First-principles data

1. amorphous In2O3, H atom (of a hydroxyl; nearest O at 0.971 and 2.35 Å; its O has In at 2.17 Å (which has 6 O), In at 2.21 Å (5 O), In at 2.38 Å (6 O)) at interstitial H (charge +1; as a hydroxyl; nearest metals In at 2.7 Å, In at 2.7 Å, In at 2.7 Å, In at 3.2 Å and In at 3.8 Å): DFT-r2SCAN (remark: such values missed their lab check, which had only other elements; a learned potential made the glass; the structure isn't a minimum in HSE06) quadrupole coupling C_Q of ²H 0.287 MHz, field-gradient asymmetry η 0.03
2. amorphous oxide with a metal composition of In:Ga:Zn = 2:1:1, H atom (neighbours Ga at 1.55 Å (which has 3 O); nearest O at 2.52 and 2.59 Å) at an O vacancy with one H 2.3 Å away (charge -1; as H on metal; the missing O was bonded to 1 In and 2 Ga; the metals nearest to the vacant site are Ga at 1.7 Å, In at 1.7 Å, Ga at 2.2 Å, Zn at 3.2 Å and In at 3.2 Å): LAK on r2SCAN geometries (remark: such values missed their lab check, which had only other elements; a learned potential made the glass; it may ionize in a larger cell; metals trap two of the electrons, and in HSE06 such forms are almost never as stable as charge +1) quadrupole coupling C_Q of ²H 0.085 MHz, field-gradient asymmetry η 0.06
3. amorphous Ga-Zn oxide (Ga:Zn = 1:2), H atom (of a hydroxyl; nearest O at 0.969 and 2.35 Å; its O has Zn at 1.94 Å (which has 4 O), Zn at 2.05 Å (4 O), Zn at 2.25 Å (3 O)) at interstitial H (charge -1; as a hydroxyl; nearest metals Zn at 2.3 Å, Zn at 2.4 Å, Zn at 2.4 Å, Zn at 2.7 Å and Ga at 2.9 Å): LAK on r2SCAN geometries (remark: such values missed their lab check, which had only other elements; a learned potential made the glass; it may ionize in a larger cell; metals trap two of the electrons, and in HSE06 such forms are almost never as stable as charge +1; includes a lasting rearrangement of the glass) quadrupole coupling C_Q of ²H 0.291 MHz, field-gradient asymmetry η 0.05
4. amorphous oxide with a metal composition of In:Ga:Zn = 3:1:1, H atom (neighbours In at 1.73 Å (which has 5 O); nearest O at 2.46 and 2.49 Å) at interstitial H (charge -1; as H on metal; nearest metals In at 1.7 Å, Ga at 2.4 Å, Ga at 2.9 Å, In at 2.9 Å and In at 3.2 Å): LAK on r2SCAN geometries (remark: such values missed their lab check, which had only other elements; a learned potential made the glass; usually not the lowest form at this charge) quadrupole coupling C_Q of ²H 0.066 MHz, field-gradient asymmetry η 0.06
5. amorphous oxide with a metal composition of In:Ga:Zn = 2:3:1, H atom (neighbours In at 1.82 Å (which has 4 O); nearest O at 2.60 and 2.68 Å; H at 2.24 Å) at an O vacancy holding two H (charge 0; as two H on metals; the missing O was bonded to 2 In and 2 Ga; nearest metals Ga at 2.2 Å, In at 2.3 Å, In at 2.4 Å, Ga at 2.5 Å and In at 3.4 Å): DFT-r2SCAN (remark: such values missed their lab check, which had only other elements; a learned potential made the glass) quadrupole coupling C_Q of ²H 0.047 MHz, field-gradient asymmetry η 0.12
6. amorphous oxide with a metal composition of In:Ga:Zn = 5:1:3, H atom (neighbours Zn at 1.63 Å (which has 3 O), Zn at 1.73 Å (3 O); nearest O at 2.48 and 2.64 Å) at an O vacancy holding one H (charge +1; as H on metal; the missing O was bonded to 2 In and 2 Zn; nearest metals Zn at 1.9 Å, Zn at 2.0 Å, In at 2.2 Å, In at 2.4 Å and Ga at 3.3 Å): DFT-r2SCAN (remark: such values missed their lab check, which had only other elements; a learned potential made the glass) quadrupole coupling C_Q of ²H 0.062 MHz, field-gradient asymmetry η 0.40
7. amorphous In-Ga oxide (In:Ga = 2:1), H atom (neighbours Ga at 1.56 Å (which has 3 O), In at 2.22 Å (4 O); nearest O at 2.43 and 2.44 Å) at an O vacancy with one H 2.8 Å away (charge -1; as H on metal; the missing O was bonded to 2 In and 2 Ga; the metals nearest to the vacant site are In at 1.8 Å, Ga at 1.9 Å, In at 2.2 Å, Ga at 2.5 Å and Ga at 3.6 Å): DFT-r2SCAN (remark: such values missed their lab check, which had only other elements; a learned potential made the glass; metals trap two of the electrons, and in HSE06 such forms are almost never as stable as charge +1; includes a lasting rearrangement of the glass) quadrupole coupling C_Q of ²H 0.085 MHz, field-gradient asymmetry η 0.12
8. In-Zn-O in the amorphous phase (In:Zn at. ratio 1:5), H atom (of a hydroxyl; nearest O at 1.026 and 1.50 Å; its O has Zn at 1.96 Å (which has 3 O), Zn at 2.02 Å (4 O), Zn at 2.04 Å (4 O)) at an O vacancy holding two H (charge +2; as one H on metal and a hydroxyl; the missing O was bonded to 4 Zn; nearest metals Zn at 1.7 Å, Zn at 2.0 Å, Zn at 2.2 Å, Zn at 2.6 Å and In at 3.1 Å): LAK on r2SCAN geometries (remark: such values missed their lab check, which had only other elements; a learned potential made the glass; includes a lasting rearrangement of the glass) quadrupole coupling C_Q of ²H 0.134 MHz, field-gradient asymmetry η 0.10
9. Ga-Zn-O in the amorphous phase (Ga:Zn at. ratio 5:1), H atom (neighbours Ga at 1.55 Å (which has 3 O); nearest O at 2.48 and 2.59 Å) at an O vacancy holding one H (charge +1; as H on metal; the missing O was bonded to 3 Ga; nearest metals Ga at 1.6 Å, Ga at 2.0 Å, Ga at 3.0 Å, Ga at 3.1 Å and Zn at 3.3 Å): DFT-r2SCAN (remark: such values missed their lab check, which had only other elements; a learned potential made the glass; includes a lasting rearrangement of the glass) quadrupole coupling C_Q of ²H 0.075 MHz, field-gradient asymmetry η 0.17
10. In-Zn-O in the amorphous phase (In:Zn at. ratio 1:2), H atom (neighbours Zn at 1.61 Å (which has 3 O); nearest O at 2.52 and 2.79 Å; H at 1.54 Å) at two interstitial H from a split H2 (charge 0; as one H on metal and a hydroxyl; the metals nearest to either H are Zn at 1.6 Å, Zn at 2.4 Å, Zn at 2.4 Å, Zn at 2.5 Å and In at 2.6 Å): HSE06 on r2SCAN geometries (remark: such values missed their lab check, which had only other elements; a learned potential made the glass) quadrupole coupling C_Q of ²H 0.053 MHz, field-gradient asymmetry η 0.27
11. amorphous In-Ga-Zn oxide (In:Ga:Zn = 1:3:6), H atom (neighbours Zn at 1.64 Å (which has 3 O), Zn at 1.75 Å (3 O); nearest O at 2.68 and 2.70 Å) at an O vacancy holding one H (charge +1; as H on metal; the missing O was bonded to 1 Ga and 3 Zn; nearest metals Zn at 1.6 Å, Ga at 2.3 Å, Zn at 2.5 Å, Ga at 3.0 Å and Zn at 3.2 Å): LAK on r2SCAN geometries (remark: such values missed their lab check, which had only other elements; a learned potential made the glass; the sign means little, as η is near 1) quadrupole coupling C_Q of ²H 0.045 MHz, field-gradient asymmetry η 0.84
12. Ga-Zn-O in the amorphous phase (Ga:Zn at. ratio 1:5), H atom (neighbours Ga at 1.64 Å (which has 3 O), Zn at 1.74 Å (3 O); nearest O at 2.60 and 2.80 Å) at an O vacancy holding two H (charge 0; as two H on metals; the missing O was bonded to 1 Ga and 3 Zn; nearest metals Ga at 1.6 Å, Zn at 2.1 Å, Zn at 2.2 Å, Zn at 3.0 Å and Zn at 3.5 Å): HSE06 on r2SCAN geometries (remark: such values missed their lab check, which had only other elements; a learned potential made the glass; includes a lasting rearrangement of the glass) quadrupole coupling C_Q of ²H 0.064 MHz, field-gradient asymmetry η 0.46
13. amorphous oxide with a metal composition of In:Ga:Zn = 4:1:1, H atom (neighbours Zn at 1.69 Å (which has 4 O), In at 1.80 Å (5 O); nearest O at 2.62 and 2.81 Å) at interstitial H (charge -1; as H on metal; nearest metals Zn at 1.7 Å, In at 1.8 Å, Ga at 2.8 Å, In at 3.3 Å and In at 3.4 Å): DFT-r2SCAN (remark: such values missed their lab check, which had only other elements; a learned potential made the glass; usually not the lowest form at this charge) quadrupole coupling C_Q of ²H 0.065 MHz, field-gradient asymmetry η 0.39
14. amorphous In-Ga-Zn oxide (In:Ga:Zn = 2:1:3), H atom (neighbours Zn at 1.67 Å (which has 3 O), Zn at 1.69 Å (4 O); nearest O at 2.57 and 2.69 Å) at interstitial H (charge -1; as H on metal; nearest metals Zn at 1.7 Å, Zn at 1.7 Å, Zn at 2.5 Å, Zn at 2.7 Å and In at 3.0 Å): DFT-r2SCAN (remark: such values missed their lab check, which had only other elements; a learned potential made the glass; usually not the lowest form at this charge; includes a lasting rearrangement of the glass; the sign means little, as η is near 1) quadrupole coupling C_Q of ²H 0.045 MHz, field-gradient asymmetry η 0.89
15. Ga-Zn-O in the amorphous phase (Ga:Zn at. ratio 1:1), H atom (neighbours Zn at 1.59 Å (which has 3 O), Ga at 1.87 Å (3 O); nearest O at 2.40 and 2.78 Å; H at 2.19 Å) at an O vacancy holding two H (charge 0; as two H on metals; the missing O was bonded to 2 Ga and 1 Zn; nearest metals Ga at 1.8 Å, Ga at 1.9 Å, Zn at 2.4 Å, Zn at 2.6 Å and Ga at 3.4 Å): HSE06 on r2SCAN geometries (remark: such values missed their lab check, which had only other elements; a learned potential made the glass; includes a lasting rearrangement of the glass) quadrupole coupling C_Q of ²H 0.072 MHz, field-gradient asymmetry η 0.25
16. amorphous In-Ga-Zn oxide (In:Ga:Zn = 1:1:2), H atom (of a hydroxyl; nearest O at 0.980 and 1.81 Å; its O has Zn at 2.00 Å (which has 4 O), Zn at 2.05 Å (3 O), Zn at 2.05 Å (6 O)) at interstitial H (charge -1; as a hydroxyl; nearest metals Zn at 2.5 Å, Zn at 2.5 Å, Zn at 2.7 Å, Ga at 2.8 Å and In at 3.1 Å): DFT-r2SCAN (remark: such values missed their lab check, which had only other elements; a learned potential made the glass; it may ionize in a larger cell; metals trap two of the electrons, and in HSE06 such forms are almost never as stable as charge +1; includes a lasting rearrangement of the glass) quadrupole coupling C_Q of ²H 0.249 MHz, field-gradient asymmetry η 0.05
17. In-Zn-O in the amorphous phase (In:Zn at. ratio 2:1), H atom (of a hydroxyl; nearest O at 0.977 and 1.74 Å; its O has Zn at 1.98 Å (which has 4 O), In at 2.09 Å (5 O), In at 2.52 Å (6 O)) at interstitial H (charge -1; as a hydroxyl; nearest metals In at 2.4 Å, In at 2.5 Å, In at 2.6 Å, Zn at 2.6 Å and In at 2.9 Å): HSE06 on r2SCAN geometries (remark: such values missed their lab check, which had only other elements; a learned potential made the glass; the structure isn't a minimum in HSE06; it may ionize in a larger cell; metals trap two of the electrons, and in HSE06 such forms are almost never as stable as charge +1; includes a lasting rearrangement of the glass) quadrupole coupling C_Q of ²H 0.250 MHz, field-gradient asymmetry η 0.06
18. amorphous In-Ga-Zn oxide (In:Ga:Zn = 1:2:1), H atom (neighbours Zn at 1.65 Å (which has 3 O), Ga at 1.81 Å (5 O); nearest O at 2.43 and 2.70 Å) at interstitial H (charge -1; as H on metal; nearest metals Zn at 1.6 Å, Ga at 1.8 Å, Ga at 2.6 Å, Ga at 3.2 Å and In at 3.2 Å): DFT-r2SCAN (remark: such values missed their lab check, which had only other elements; a learned potential made the glass; usually not the lowest form at this charge; includes a lasting rearrangement of the glass) quadrupole coupling C_Q of ²H 0.066 MHz, field-gradient asymmetry η 0.21
19. amorphous oxide with a metal composition of In:Ga:Zn = 10:1:1, H atom (of a hydroxyl; nearest O at 0.988 and 1.79 Å; its O has Zn at 1.99 Å (which has 5 O), In at 2.25 Å (6 O), In at 2.33 Å (5 O)) at interstitial H (charge +1; as a hydroxyl; nearest metals Zn at 2.5 Å, In at 2.8 Å, In at 2.9 Å, In at 2.9 Å and In at 3.0 Å): LAK on r2SCAN geometries (remark: such values missed their lab check, which had only other elements; a learned potential made the glass) quadrupole coupling C_Q of ²H 0.223 MHz, field-gradient asymmetry η 0.04
20. In-Ga-O in the amorphous phase (In:Ga at. ratio 1:2), H atom (neighbours In at 1.71 Å (which has 4 O), In at 2.33 Å (4 O); nearest O at 2.33 and 2.59 Å) at an O vacancy holding one H (charge -1; as H on metal; the missing O was bonded to 2 In and 1 Ga; nearest metals In at 1.6 Å, Ga at 1.8 Å, In at 2.5 Å, Ga at 3.1 Å and Ga at 3.3 Å): LAK on r2SCAN geometries (remark: such values missed their lab check, which had only other elements; a learned potential made the glass; metals trap two of the electrons, and in HSE06 such forms are almost never as stable as charge +1) quadrupole coupling C_Q of ²H 0.072 MHz, field-gradient asymmetry η 0.13
21. amorphous oxide with a metal composition of In:Ga:Zn = 1:4:1, H atom (of a hydroxyl; nearest O at 0.964 and 2.33 Å; its O has Ga at 1.87 Å (which has 5 O), Ga at 1.98 Å (5 O)) at interstitial H (charge +1; as a hydroxyl; nearest metals Ga at 2.5 Å, Ga at 2.5 Å, Ga at 2.8 Å, Ga at 2.8 Å and In at 3.0 Å): DFT-r2SCAN (remark: such values missed their lab check, which had only other elements; a learned potential made the glass) quadrupole coupling C_Q of ²H 0.303 MHz, field-gradient asymmetry η 0.04
22. In-Zn-O in the amorphous phase (In:Zn at. ratio 5:1), H atom (neighbours In at 1.73 Å (which has 6 O), In at 2.19 Å (5 O); nearest O at 2.33 and 2.50 Å) at an O vacancy with one H 2.8 Å away (charge -1; as H on metal; the missing O was bonded to 3 In; the metals nearest to the vacant site are In at 1.5 Å, In at 1.9 Å, In at 2.3 Å, In at 2.8 Å and In at 3.4 Å): HSE06 on r2SCAN geometries (remark: such values missed their lab check, which had only other elements; a learned potential made the glass; metals trap two of the electrons, and in HSE06 such forms are almost never as stable as charge +1) quadrupole coupling C_Q of ²H 0.073 MHz, field-gradient asymmetry η 0.07
23. Ga-Zn-O in the amorphous phase (Ga:Zn at. ratio 2:1), H atom (of a hydroxyl; nearest O at 0.993 and 1.68 Å; its O has Ga at 1.84 Å (which has 4 O), Ga at 1.92 Å (5 O)) at interstitial H (charge +1; as a hydroxyl; nearest metals Ga at 2.3 Å, Ga at 2.4 Å, Ga at 2.6 Å, Ga at 3.3 Å and Ga at 3.3 Å): LAK on r2SCAN geometries (remark: such values missed their lab check, which had only other elements; a learned potential made the glass) quadrupole coupling C_Q of ²H 0.208 MHz, field-gradient asymmetry η 0.14
24. amorphous oxide with a metal composition of In:Ga:Zn = 5:1:6, H atom (neighbours Zn at 1.73 Å (which has 3 O), In at 1.81 Å (5 O); nearest O at 2.57 and 2.67 Å) at an O vacancy holding one H (charge -1; as H on metal; the missing O was bonded to 2 In and 2 Zn; nearest metals Zn at 2.0 Å, In at 2.0 Å, Zn at 2.2 Å, In at 2.4 Å and Zn at 3.1 Å): LAK on r2SCAN geometries (remark: such values missed their lab check, which had only other elements; a learned potential made the glass; it may ionize in a larger cell; metals trap two of the electrons, and in HSE06 such forms are almost never as stable as charge +1) quadrupole coupling C_Q of ²H 0.067 MHz, field-gradient asymmetry η 0.33
25. In-Ga-O in the amorphous phase (In:Ga at. ratio 3:1), H atom (neighbours In at 1.84 Å (which has 6 O), In at 2.15 Å (6 O), In at 2.30 Å (5 O); nearest O at 2.34 and 2.45 Å) at interstitial H (charge -1; as H on metal; nearest metals In at 1.8 Å, In at 2.1 Å, In at 2.3 Å, In at 2.8 Å and In at 3.5 Å): HSE06 on r2SCAN geometries (remark: such values missed their lab check, which had only other elements; a learned potential made the glass; usually not the lowest form at this charge) quadrupole coupling C_Q of ²H 0.037 MHz, field-gradient asymmetry η 0.28
26. In-Zn-O in the amorphous phase (In:Zn at. ratio 1:3), H atom (neighbours Zn at 1.65 Å (which has 4 O), Zn at 1.77 Å (5 O); nearest O at 2.38 and 2.58 Å) at interstitial H (charge -1; as H on metal; nearest metals Zn at 1.7 Å, Zn at 1.8 Å, Zn at 2.4 Å, Zn at 3.0 Å and Zn at 3.3 Å): DFT-r2SCAN (remark: such values missed their lab check, which had only other elements; a learned potential made the glass; it may ionize in a larger cell; usually not the lowest form at this charge) quadrupole coupling C_Q of ²H 0.061 MHz, field-gradient asymmetry η 0.24